First-principles data

bare monoclinic ZrO2(-111), F atom (bonded to 2 Zr of the surface) of reacted NF3 (split into NO (with O from the slab, with no bond to the surface) and 3 × F (on Zr)), coverage 0.75 per nm² | r²SCAN+rVV10 (remark: other products may be lower) | shortest adsorbate–surface F–Zr distance: 2.17 Å | distance from F to the farthest surface Zr atom bonded to it: 2.18 Å | perpendicular height above the outermost heavy atom of the adsorbate-free substrate: 0.0 Å